DFT results

r²SCAN gives silicon-vacancy-assisted migration of silicon-site antimony in 4H-SiC (path: the lowest for long-range travel within one plane, charge +1) (remark: a rival form or path lies close; the supercell may bias an open shell's anisotropy; not checked against measurements) a slope of migration energy vs. tensile biaxial strain in the (001) plane of -336 meV/%, a smallest signed change in migration barrier per unit tensile strain over all orientations, uniaxial stress along [100] of -195 meV/% and a (∂Em/∂ε)_max over orientations, uniaxial stress along [100], tension positive of -31 meV/%.